Calculated properties

HSE06+BSE predicts that CdCsF6RbZn [F-43m] has a ground-state direct-exciton binding energy of 0.880 eV and a BSE refractive index at 589 nm of 1.628.
HSE06+BSE gives AlSbO4 (aluminum antimonate) [P2_1] a ground-state direct-exciton binding energy of 1.916 eV, an excitation energy of the lowest-lying bright excitonic state of 3.747 eV and a BSE refractive index at 589 nm of 1.656.